First-principles data

Compound, System, Method, Remark, "Common logarithm of the proton jump frequency in s⁻¹ from one O to another over the lowest barrier, charge state +1, at 250 °C", "Common logarithm of the proton jump frequency in s⁻¹ from one O to another over the lowest barrier, charge state +1, at 400 °C"
interstitial hydrogen in low-density amorphous InGaZnO4 (4.75 g/cm³), mean over sites, HISS + transition-state theory with r2SCAN prefactors, "a learned potential made the glass; not checked against measurements; leaves out hops that are too fast for the theory, which lowers the mean", 5.4, 7.1